DFT results

We ran r2SCAN+rVV10 on a C atom (bonded to O and 2 C; one of 2 alike) of intact adsorbed acetylacetone (enol) on bare (101) surface of anatase TiO₂ (coverage 0.86 per nm²) and found that its d_C-O is 1.27 Å, its smallest bond length d(C–C) is 1.42 Å, its C-C bond length (max) is 1.49 Å and its height above the topmost non-hydrogen atom of the adsorbate-free surface is 2.2 Å.
When a C atom (in CO; bonded to O, and to N and Ga of the surface) of reacted CO (turned into CH2NO (with NH2 from the slab, on Ga)) on GaN(101̄0) fully covered with Ga-NH₂ and N-H groups (one NH₂ per top Ga, one H per top N) (coverage 1.01 per nm²) is calculated with r2SCAN+rVV10 (remark: other products may be lower), the d_C-O is 1.23 Å, the distance from adsorbate C to the bonded surface N atom is 1.37 Å, the distance from adsorbate C to the bonded surface Ga atom is 2.03 Å and the height above the topmost non-hydrogen atom of the adsorbate-free surface is 0.3 Å.